RbMg4Bi3 [No. 123], Na replacing Rb, 1 in every 4 substituted by r2SCAN → lattice constant a 4.796 Å, lattice constant c 11.29 Å, mean distance from the doped site to its 20 nearest neighbours 4.348 Å, change in volume per atom -1.374 %
Zn4HfSnO8 [No. 10], N replacing O (next to 2 Sn and 2 Zn), 1 in every 16 substituted by r2SCAN → lattice constant a 5.212 Å, lattice constant b 3.252 Å, lattice constant c 9.651 Å, mean distance from the doped site to its 4 nearest neighbours 2.100 Å, change in volume per atom 0.525 %
In2GaBP4 [No. 6] by r2SCAN → lattice constant a 6.680 Å, lattice constant b 3.861 Å, lattice constant c 6.781 Å
Ti3VSi8 [No. 5] by r2SCAN → lattice constant a 3.496 Å, lattice constant b 13.33 Å, lattice constant c 7.111 Å
tristrontium tungstate [No. 148] by r2SCAN → lattice constant a 9.851 Å, lattice constant c 11.51 Å
RuNiAl12 [No. 38] by r2SCAN → lattice constant a 8.766 Å, lattice constant b 7.468 Å, lattice constant c 6.502 Å
Y2Sc4O9 [No. 8] by HSE06 → lattice constant a 13.52 Å, lattice constant b 3.279 Å, lattice constant c 8.167 Å
ScGe2TaO8 [No. 82], Mo replacing Ta, 1 in every 4 substituted by HSE06 → lattice constant a 4.789 Å, lattice constant c 10.35 Å, mean distance from the doped site to its 8 nearest neighbours 2.090 Å, change in volume per atom -0.540 %
BaSn2F5I [No. 51], O replacing F (site 3 of 3), 1 in every 20 substituted by PBEsol → lattice constant a 9.218 Å, lattice constant b 4.193 Å, lattice constant c 9.177 Å, mean distance from the doped site to its nearest neighbour 1.927 Å, change in volume per atom 0.133 %
orthorhombic platinum silicide, In replacing Pt, 1 in every 16 substituted by r2SCAN → lattice constant a 5.674 Å, lattice constant b 3.644 Å, lattice constant c 5.966 Å, mean distance from the doped site to its 10 nearest neighbours 2.783 Å, change in volume per atom 2.296 %
SnWO5 [C2] by r2SCAN → lattice constant a 12.73 Å, lattice constant b 4.845 Å, lattice constant c 5.563 Å
CdZn4O5 [No. 82] by HSE06 → lattice constant a 7.363 Å, lattice constant c 4.681 Å
Ag2CdSiS3Se [No. 8], Sb replacing Se, 1 in every 4 substituted by r2SCAN → lattice constant a 8.100 Å, lattice constant b 7.832 Å, lattice constant c 7.087 Å, mean distance from the doped site to its nearest neighbour 2.540 Å, change in volume per atom 0.939 %
Pd7AlGe2 [I4/mmm] by r2SCAN → lattice constant a 4.001 Å, lattice constant c 19.49 Å
MgGa6Al [P4/mmm], Sn substituting for Ga (next to 8 Ga and 4 Mg), 4.17% Sn by r2SCAN → lattice constant a 4.140 Å, lattice constant c 8.314 Å, mean distance from the doped site to its 12 nearest neighbours 3.026 Å, change in volume per atom 1.723 %
MgPbSnS3 [P3m1], Al substituting for Sn, 1 in 4 by r2SCAN → lattice constant a 3.957 Å, lattice constant c 10.13 Å, mean distance from the doped site to its 6 nearest neighbours 2.593 Å, change in volume per atom -0.949 %